DFT-r2SCAN gives Rb5Pu2O8(O2)2 (P-1) a net magnetic moment of 0.05 μB/atom. DFT-r2SCAN gives RhPt2 (Cmcm) a net magnetic moment of 0.56 μB/atom. DFT-r2SCAN predicts that Sc5NiRu4 (P4/mmm) has a net magnetic moment of 0.00 μB/atom. DFT-r2SCAN gives Gd4O4(BO3)Cl (P21/c) a net magnetic moment of 0.00 μB/atom. DFT-r2SCAN gives Mg2Cr3VS8 (R-3m) a net magnetic moment of 0.79 μB/atom. DFT-r2SCAN gives Ra2Os7O18 (P-1) a net magnetic moment of 0.05 μB/atom. DFT-r2SCAN gives CaPuF6 (Fm-3m) a net magnetic moment of 0.50 μB/atom. r²SCAN+rVV10 gives BaCuNpSe4 (P21/m) a net magnetic moment of 0.00 μB/atom. r²SCAN+rVV10 gives Cs2RhCl4F2 (C2/m) a net magnetic moment of 0.11 μB/atom. r²SCAN+U gives PbNpF6 (Fm-3m) a net magnetic moment of 0.38 μB/atom. r²SCAN+U gives Li2AgPuCl6 (R3) a net magnetic moment of 0.50 μB/atom. DFT-r2SCAN predicts that Li2MgNpS4 (P2/m) has a net magnetic moment of 0.00 μB/atom. r²SCAN+U gives Na2Co(SeO4)2 (P-1) a net magnetic moment of 0.00 μB/atom. r²SCAN+rVV10 gives Rb2CrNp2S6 (C2/m) a net magnetic moment of 0.91 μB/atom. DFT-r2SCAN gives Mn4Cr3Se8 (R-3m) a net magnetic moment of 0.66 μB/atom. DFT-r2SCAN predicts that rhombohedral Y2Fe17N3 has a net magnetic moment of 2.02 μB/atom.